DFT results

At the DFT-r2SCAN level, hexagonal MoV₅N₆ in No. 187 shows a volume of 8.8 Å³/atom.
According to DFT-PBEsol, rhombohedral TbLuTe₂ in No. 166 has a lattice constant a of 4.253 Å, a lattice constant c of 21.14 Å, a density of 8.860 g/cm³ and a mean distance to the nearest neighbour of 3.002 Å.
According to SevenNet-0 (machine-learned potential), orthorhombic Al₂LuLaO₆ in No. 51 (-1.2% biaxial strain in the (010) plane) has an energy relative to the unstrained cell of 3.851 meV/atom and a mean in-plane stress, positive in tension of -4.899 GPa.
At the HSE06@PBE level, Li2PNO2 in Cmc21 (+3% biaxial strain in the (010) plane, other dimensions held) shows a calculated band gap of 6.97 eV.
According to r2SCAN+rVV10, ZrTiS2Se2 in P3m1 (-4.5% biaxial strain in the (0001) plane) (remark: without LO-TO splitting) has a highest zone-center phonon of 378 cm-1.
According to PET-OMat-S (machine-learned potential), cubic cesium silver antimony chloride (-1.5% biaxial strain in the (001) plane) has an energy relative to the unstrained cell of 1.416 meV/atom and a mean in-plane stress, positive in tension of -0.524 GPa.
According to SevenNet-l3i5 (machine-learned potential), Cu3S2Se in P-6m2 (-1.2% uniaxial strain along [0001]) has a volume of 18.0 Å³/atom.
According to PET-MAD-S 1.6 (machine-learned potential), rhombohedral silver bifluoride in No. 166 has an elastic constant C44 of 1.76 GPa.
At the r2SCAN+rVV10 level, rhombohedral Co₃RuSi₄ in No. 146 (+1% biaxial strain in the (0001) plane) shows a magnetic moment of 0.18 μB/atom.
At the SevenNet-l3i5 (machine-learned potential) level, hexagonal Ni₃Pd₃GeSi₂ in No. 174 (+1.5% biaxial strain in the (0001) plane, other dimensions held) shows an energy relative to the unstrained cell of 6.542 meV/atom and a mean in-plane stress, positive in tension of 5.123 GPa.
At the DFT (LDA) level, hexagonal BiV₆Sb in No. 187 (remark: doubtful: it includes the strain energy of another functional's geometry) shows a formation energy of 0.05 eV/atom.
According to DFT-PBEsol, tetragonal potassium niobate has a calculated smallest direct gap of 2.429 eV.